{"compound": "amorphous InGaZnO4", "system": "H atom (of a hydroxyl; nearest O at 0.980 and 1.81 Å; its O has Zn at 1.96 Å (which has 4 O), Ga at 2.01 Å (4 O)) at interstitial H (charge -1; as a hydroxyl; nearest metals Ga at 2.6 Å, Zn at 2.6 Å, Zn at 2.7 Å, In at 3.0 Å and Ga at 3.2 Å)", "method": "r2SCAN", "remark": "such values missed their lab check, which had only other elements; a learned potential made the glass; it may ionize in a larger cell; metals trap two of the electrons, and in HSE06 such forms are almost never as stable as charge +1; includes a lasting rearrangement of the glass", "C_Q(²H) [MHz]": 0.244, "asymmetry η_Q of the quadrupole coupling tensor": 0.07}